r2SCAN+rVV10 gives an N atom (in C9H17N2Zr; bonded to 2 C and Zr; accepting an H bond from O; one of 2 alike) of the adsorbed product of the step O-H* + ZrCp(NMe2)3 → O-Zr(C5H5)(NMe2)2* + HNMe2 on SiO2(101) (α-cristobalite, single SiOH: 4.9 nm⁻²) (adsorption density 0.61 nm⁻²) (remark: the product may have lower forms) a bonded N–C distance of 1.46 Å, a bonded N–Zr distance of 2.13 Å, a H-to-acceptor distance in the hydrogen bond received from oxygen of 1.64 Å and a height relative to the topmost heavy atom of the surface before adsorption of 2.1 Å.
r2SCAN+rVV10 gives an N atom (in C4H12NSi; bonded to 2 C and Si, and to Al of the surface) of the adsorbed product of the step SiMe2(NMe2)2 → SiMe2(NMe2)* + NMe2* on clean α-Al2O3(0001) (adsorption density 0.73 nm⁻²) (remark: the product may have lower forms) a bonded N–C distance of 1.49 Å, a bonded N–Si distance of 1.87 Å, a d(N–Al_surf) of 1.97 Å and a height relative to the topmost heavy atom of the surface before adsorption of 2.1 Å.
r2SCAN+rVV10 gives an N atom (bonded to 3 C, and to Hf of the surface) of intact adsorbed NMe3 on amorphous HfO2 bearing 6.7 OH groups per square nanometer (adsorption density 0.84 nm⁻²) (remark: one small patch, and a learned potential made the glass) a bonded N–C distance of 1.47 Å, a d(N–Hf_surf) of 2.56 Å and a height relative to the topmost heavy atom of the surface before adsorption of -1.0 Å.